Calculated properties

- NdCr$_4$O$_{12}$ (space group P2$_1$3), temperature: 300: Boltzmann equation in PET-OMat, on a structure that the potential relaxed and DFT didn't phonon ⟨Γ/ω⟩ at room temperature (MLIP, BTE) 14.30 %